amorphous SiO2 with 4.1 Si-CH3 per nm², etch step (*O)2Si(CH3)2 + HF(g) + HF(g) → (*O)SiF(CH3)2 + *OH + HF(g) (HF breaking the Si-O back bond, with a second HF as the proton's relay), at the Si that starts bonded to O at 1.64, O at 1.65, C at 1.84 and C at 1.85 Å, whose 1.65 Å bond breaks, 1.45 nm² cell | HSE06-D3(BJ)//r2SCAN+rVV10 (remark: not checked against measurements; one patch of a glass that a learned potential made; one site of one small amorphous model) | co-adsorption energy of both molecules before reaction (negative if bound): -0.84 eV | reaction energy (from the separated reactants to the separated products, at the best site found): -1.21 eV
Si(111) with every top Si atom bearing a single H, etch step (*Si)SiF3 + HF(g) + HF(g) → *SiH + HF(g) + SiF4(g) (HF breaking the last Si-Si back bond, with a second HF as the proton's relay; once the site has reacted with 2 HF), periodic surface cell, 1.15 nm² in area | rev-vdW-DF2//r2SCAN+rVV10 (remark: not checked against measurements) | co-adsorption energy of both molecules before reaction (negative if bound): -0.61 eV | reaction energy (from the separated reactants to the separated products): -1.59 eV | reaction energy (from the separated reactants to the adsorbed products, before desorption): -2.03 eV | desorption energy of both gaseous products: 0.44 eV
β-Si3N4(0001) with 6.0 × 10¹⁴ NH2/cm² and 6.0 × 10¹⁴ NH/cm², etch step (*N)2(*NH)Hf(NH2) + HF(g) + H2O(g) → (*N)2(*NH)HfF + H2O(g) + NH3(g) (HF replacing NH2, with H2O as the proton's relay; Hf in place of the reacting Si atom; the site also has a dative bond to *NH), simulation box with 1.50 nm² in-plane area | r2SCAN+rVV10 (remark: not checked against measurements; a lower adsorbed state, with the proton already passed, may exist) | co-adsorption energy of both molecules before reaction (negative if bound): -1.28 eV